| crystal | symmetry | method | result |
|---|---|---|---|
| Fr2NaCoH6 (francium sodium cobalt hydride) | P-3m1 | r²SCAN | mean atoms-in-molecules (AIM) charge on Fr 0.80 e; mean atoms-in-molecules (AIM) charge on Na 0.82 e; mean atoms-in-molecules (AIM) charge on Co 0.46 e; mean atoms-in-molecules (AIM) charge on H -0.48 e |
| Ca2Au3ZnGe4 (calcium gold zinc germanide) | P-4m2 | r²SCAN | mean atoms-in-molecules (AIM) charge on Ca 1.46 e; mean atoms-in-molecules (AIM) charge on Au -0.97 e; mean atoms-in-molecules (AIM) charge on Zn 0.26 e; mean atoms-in-molecules (AIM) charge on Ge -0.07 e |
| Sc2GaVO6 (scandium gallium vanadium oxide) | R3 | r2SCAN+U | mean atoms-in-molecules (AIM) charge on Sc 2.10 e; mean atoms-in-molecules (AIM) charge on Ga 1.98 e; mean atoms-in-molecules (AIM) charge on V 1.95 e; mean atoms-in-molecules (AIM) charge on O -1.36 e |
| Mg-Rh-Ag compound Mg8RhAg2 | C2/m | r²SCAN | mean atoms-in-molecules (AIM) charge on Mg 1.41 e; mean atoms-in-molecules (AIM) charge on Rh -5.07 e; mean atoms-in-molecules (AIM) charge on Ag -3.11 e |
| Y-Nb-Ni compound YNbNi | Pmmn | r²SCAN | mean atoms-in-molecules (AIM) charge on Y 1.45 e; mean atoms-in-molecules (AIM) charge on Nb 0.19 e; mean atoms-in-molecules (AIM) charge on Ni -1.65 e |
| BaFeO3 (barium iron oxide) | P6_3/mmc | r2SCAN+U | mean atoms-in-molecules (AIM) charge on Ba 1.61 e; mean atoms-in-molecules (AIM) charge on Fe 1.91 e; mean atoms-in-molecules (AIM) charge on O -1.17 e |
| CuMn(SeO4)2 | C2/m | r2SCAN+U | mean atoms-in-molecules (AIM) charge on Cu 1.33 e; mean atoms-in-molecules (AIM) charge on Mn 1.64 e; mean atoms-in-molecules (AIM) charge on Se 2.93 e; mean atoms-in-molecules (AIM) charge on O -1.10 e |
| CaLa2In | P4/mmm | r²SCAN | mean atoms-in-molecules (AIM) charge on Ca 1.13 e; mean atoms-in-molecules (AIM) charge on La 0.47 e; mean atoms-in-molecules (AIM) charge on In -2.08 e |
| Sr-Sn-Bi compound Sr2SnBi4 | P-4m2 | r2SCAN+rVV10 | mean atoms-in-molecules (AIM) charge on Sr 1.36 e; mean atoms-in-molecules (AIM) charge on Sn -0.04 e; mean atoms-in-molecules (AIM) charge on Bi -0.67 e |
| Li2In2SiS6 | Cc | r²SCAN | mean atoms-in-molecules (AIM) charge on Li 0.90 e; mean atoms-in-molecules (AIM) charge on In 1.37 e; mean atoms-in-molecules (AIM) charge on Si 2.73 e; mean atoms-in-molecules (AIM) charge on S -1.21 e |
| Fe-Ni compound Fe2Ni3 | Fdd2 | r²SCAN | mean atoms-in-molecules (AIM) charge on Fe 0.41 e; mean atoms-in-molecules (AIM) charge on Ni -0.27 e |
| K2AgSb | Cmcm | r2SCAN+rVV10 | mean atoms-in-molecules (AIM) charge on K 0.74 e; mean atoms-in-molecules (AIM) charge on Ag -0.35 e; mean atoms-in-molecules (AIM) charge on Sb -1.14 e |
| RbPt2Te3 (rubidium platinum telluride) | R-3m | r2SCAN+rVV10 | mean atoms-in-molecules (AIM) charge on Rb 0.80 e; mean atoms-in-molecules (AIM) charge on Pt -0.47 e; mean atoms-in-molecules (AIM) charge on Te 0.05 e |
| Ca-Ag-In compound CaAg4In2 | R-3m | r²SCAN | mean atoms-in-molecules (AIM) charge on Ca 1.39 e; mean atoms-in-molecules (AIM) charge on Ag -0.28 e; mean atoms-in-molecules (AIM) charge on In -0.13 e |
| Co-Ir compound Co3Ir | Cmmm | r²SCAN | mean atoms-in-molecules (AIM) charge on Co 0.24 e; mean atoms-in-molecules (AIM) charge on Ir -0.72 e |
| NbRh | Pmma | r²SCAN | mean atoms-in-molecules (AIM) charge on Nb 1.04 e; mean atoms-in-molecules (AIM) charge on Rh -1.04 e |
| Ta-Cr-Mn compound Ta4Cr3Mn | P4/mmm | r²SCAN | mean atoms-in-molecules (AIM) charge on Ta 0.41 e; mean atoms-in-molecules (AIM) charge on Cr -0.30 e; mean atoms-in-molecules (AIM) charge on Mn -0.74 e |
| C16H13NO3 | P-1 | r2SCAN+rVV10 | mean atoms-in-molecules (AIM) charge on C 0.22 e; mean atoms-in-molecules (AIM) charge on H 0.10 e; mean atoms-in-molecules (AIM) charge on O -1.20 e; mean atoms-in-molecules (AIM) charge on N -1.27 e |
| Ca-Au-Ga compound Ca2Au3Ga | Fmmm | r²SCAN | mean atoms-in-molecules (AIM) charge on Ca 1.44 e; mean atoms-in-molecules (AIM) charge on Au -0.99 e; mean atoms-in-molecules (AIM) charge on Ga 0.07 e |
| tetragonal yttrium oxide fluoride | - | r²SCAN | mean atoms-in-molecules (AIM) charge on Y 2.26 e; mean atoms-in-molecules (AIM) charge on O -1.40 e; mean atoms-in-molecules (AIM) charge on F -0.86 e |
| Ba6Sb2PS | P2_1/c | r2SCAN+rVV10 | mean atoms-in-molecules (AIM) charge on Ba 1.23 e; mean atoms-in-molecules (AIM) charge on Sb -1.98 e; mean atoms-in-molecules (AIM) charge on P -1.93 e; mean atoms-in-molecules (AIM) charge on S -1.52 e |
| La-Pt-Ag-Zn compound La2PtAgZn | P2_1/m | r²SCAN | mean atoms-in-molecules (AIM) charge on La 1.40 e; mean atoms-in-molecules (AIM) charge on Pt -1.51 e; mean atoms-in-molecules (AIM) charge on Ag -1.13 e; mean atoms-in-molecules (AIM) charge on Zn -0.16 e |
| MnSbS3 | Pnma | r2SCAN+rVV10 | mean atoms-in-molecules (AIM) charge on Mn 1.32 e; mean atoms-in-molecules (AIM) charge on Sb 1.29 e; mean atoms-in-molecules (AIM) charge on S -0.87 e |
| Sr3UO2(TeO3)4 | C2/c | r²SCAN | mean atoms-in-molecules (AIM) charge on Sr 1.68 e; mean atoms-in-molecules (AIM) charge on U 3.05 e; mean atoms-in-molecules (AIM) charge on Te 2.32 e; mean atoms-in-molecules (AIM) charge on O -1.24 e |